Task: estimate the r²SCAN result for La2AgAu (P21/m).
Answer: bulk resistivity times mean free path along the axis where the product is largest 31.7 ×10⁻¹⁶ Ω m²

Q: What does r²SCAN+rVV10 give for TlPaCl5 (thallium protactinium chloride) (C2/c)?
A: The Bader volume averaged over Tl sites is 32.4 Å³, the Bader volume averaged over Pa sites is 19.9 Å³ and the Bader volume averaged over Cl sites is 32.1 Å³.

Task: estimate the r²SCAN+U result for CuCr2WO8 (copper chromium tungsten oxide) (Cmmm).
Answer: spontaneous magnetization 0.29 T and electron spin polarisation at εF 100 %

Q: What does r²SCAN+rVV10 give for CsAgPaTe3 (P21/m)?
A: The effective hole mass mh parallel to [101] is 35 m_e.

Task: estimate the r²SCAN+rVV10 result for AuCsPo (Pmma).
Answer: Cs 5p PDOS per atom integrated over occupied states 6.0, barycentre of the filled part of the Cs 5p band referenced to the valence band edge Ev -8.96 eV, Au 5d PDOS per atom integrated over occupied states 9.7, barycentre of the filled part of the Au 5d band referenced to the valence band edge Ev -3.66 eV, Po 6p PDOS per atom integrated over occupied states 4.7 and barycentre of the filled part of the Po 6p band referenced to the valence band edge Ev -1.84 eV

Task: estimate the r²SCAN result for the Pd-Pt-Al compound Pd5PtAl6 (Immm).
Answer: bulk modulus K 176 GPa

Task: estimate the r²SCAN result for VW2Mo (Immm).
Answer: C11 494 GPa, C12 176 GPa, C13 169 GPa, C22 446 GPa, C23 225 GPa and C33 429 GPa

Q: What does r²SCAN give for the Rh-Pd-Ga compound Rh3PdGa4 (Pmmm)?
A: The Rh 4d PDOS per atom integrated over occupied states is 8.4, the occupied Rh 4d band center relative to the Fermi level is -3.11 eV, the Pd 4d PDOS per atom integrated over occupied states is 9.3, the occupied Pd 4d band center relative to the Fermi level is -4.06 eV, the Ga 4s PDOS per atom integrated over occupied states is 1.0 and the occupied Ga 4s band center relative to the Fermi level is -8.14 eV.